First-principles data

Compound  System  Functional  Remark  Result
amorphous SiOCN network in which 11% of the atoms are hydrogen (simulation cell Si40O40N18C10H14)  one H2O molecule, at one cell's bottleneck, in a ring of 7 Si, 2 N and 5 O atoms, centred 1.33 Å from the nearest atom of the undisturbed glass, closest contact H to O 1.40 Å  r²SCAN on r²SCAN+rVV10 geometries  not checked against measurements; the glass is a bond-switching model; for the intact gas, which may also react with the glass  barrier to permeation (highest point of the easiest path through the glass, relative to the free gas) 0.85 eV; barrier to diffusion (highest point of the easiest path through the glass, relative to the lowest site) 1.32 eV
an O vacancy with added N near the interface of amorphous HfO2 on amorphous InGa3Zn2O8  1.0 Å into the amorphous HfO2 from interface 1  hybrid DFT (HSE06)  one site in one model  net spin moment (charge state -1) 0.00 μB; length of the N atom's shortest bond, to Hf (charge state -1) 2.011 Å; intrinsic atomic orbital (IAO) charge of the N atom (charge state -1) -0.92 e
interstitial C at the interfaces of SiO2 with both polar surfaces of 4H-SiC  2.4 Å into the 4H-SiC from interface 2, the C face, (000-1), of 4H-SiC against SiO2, bonded to 2 C at charge +2, bonded to 2 C + 2 Si at charge -2  hybrid DFT (HSE06)  one site in one model; this method missed its lab check  transition level above valence band of 4H-SiC (+2/+1) 1.12 eV; transition level below conduction band of 4H-SiC (+2/+1) 2.01 eV; transition level above valence band of amorphous SiO2 (+2/+1) 3.51 eV; transition level below conduction band of amorphous SiO2 (+2/+1) 3.97 eV; transition level above valence band of 4H-SiC (+1/0) 1.35 eV; transition level below conduction band of 4H-SiC (+1/0) 1.79 eV
solid Ru(C5H4Cl)(C5H5) (C5H4Cl has SMILES Clc1cc[cH-]c1)  molecular crystal, space group P21/c, 8 formula units per primitive cell, hypothetical packing copied from the Fe analogue, an ordered model of a disordered crystal  rev-vdW-DF2  -  density 2.004 g/cm³; lattice constant along the unique axis 11.043 Å
adsorbate-free Ir (111) facet  Cl atom (in Cl2Ti; bonded to Ti) of the adsorbed product of the step TiCl3* → TiCl2* + Cl* (earlier: TiCl4 dissociates at its bond to Cl), coverage 0.98 per nm²  r²SCAN ΔSCF on r²SCAN+rVV10 geometries  its lab check passed, but had no case like this; the product may have lower forms  core-level Cl 2p3/2 binding energy (from the Fermi level, calibrated to one measured line) 198.01 eV
adsorbate-free Mo (110) facet  O atom (in CO; bonded to C, and to Mo of the surface) of reacted CO2 (split into O (on Mo) and CO (on Mo)), coverage 0.89 per nm²  r²SCAN+rVV10  other products may be lower  bond length O-C 1.24 Å; bond length O-Mo (to the surface) 2.26 Å; height above the adsorbate-free surface's top heavy atom 2.2 Å
ferromagnetic Ni(100) with one Ni atom at a depth of 1.7 Å replaced by B  -  r²SCAN+rVV10 on rescaled rev-vdW-DF2 geometries  the same calculation in rev-vdW-DF2 missed its lab check on pure metals  substitution energy (B taken from gaseous BH3 minus 3/2 H2, Ni returned to ferromagnetic solid Ni) -0.52 eV; segregation energy (from the like site 5.2 Å deep, negative if this site is favored) -0.24 eV
initially bare rutile-phase SnO2(110) with O replaced by Cl (2 Cl per O) at an areal density of 1.6 O nm⁻²  1.29 nm² cell  rev-vdW-DF2//r²SCAN+rVV10  sensitive to the slab's thickness  shift of the vacuum level from the unmodified surface (against the potential deep in the slab) 0.27 eV
hydroxylated m-ZrO2(-111) slab carrying 4.5 bridging OH per nm²  reaction Ru(dmbd)(CO)3 → RuC9H10O3* (in which its C bonds to the surface's O; Ru(dmbd)(CO)3 = tricarbonyl(2,3-dimethylbutadiene)ruthenium), 1.33 nm² cell  ωB97M-V//r²SCAN+rVV10  r2SCAN+rVV10 missed its lab check on barriers  activation barrier (from the adsorbed state) 1.10 eV; transition-state energy (relative to the separated reactants) 0.08 eV
Si(111), with one H on each top Si atom  etch step (*Si)3SiH + I(g) → (*Si)3Si• + HI(g) (I• taking H), 1.15 nm² cell  HSE06-D3(BJ)//r²SCAN+rVV10  not checked against measurements; the product is barely a minimum  desorption energy of the gaseous product 0.30 eV
the aqueous equilibrium [WF6(H2O)] + F⁻ ⇌ [WF7]⁻ + H2O  -  PBE0-D3(BJ)/SMD//B3LYP-D4 with 12 explicit outer waters  the same calculation in ωB97M-V/SMD missed its lab check; the method's mean absolute error on like measurements is 2.2 log units; a species often fell apart among outer waters  log10 of the binding constant at 25 °C 3.6
w-AlN:La with La at 33.3% of cation sites  (0001) film at -1% biaxial strain, one quasi-random Al32La16N48 cell  DFT (LDA)  not checked against measurements  static permittivity perpendicular to c (at fixed strain) 16.71; static permittivity along c (at fixed strain) 18.26